| formula | symmetry | system | method | result |
|---|---|---|---|---|
| Ga2AlNAs2 | I-4m2 | - | r2SCAN | energy of formation -0.30 eV per atom |
| GeSe | - | 2D sheet | r2SCAN | electron affinity 3.26 eV |